First-principles data

Crystal, System, Theory, Remark, Principal component of A(¹⁷⁷Hf) with the smallest absolute value [MHz], Intermediate-magnitude principal value of the ¹⁷⁷Hf hyperfine tensor [MHz], Principal component of A(¹⁷⁷Hf) with the largest absolute value [MHz]
m-HfO2, "(Sr_Hf + S_O) complex, charge +1, spin 1/2, on the O site with 3 Hf at a mean 2.08 Å, about C1 symmetry, nucleus: Hf with 6 O at 2.02 to 2.21 Å and 1 S at 2.49 Å, 2.49 Å from the atom with the most spin", HSE06, this charge is never the stable one; the isotropic part lacks core polarization, -10.2, -11.8, -13.4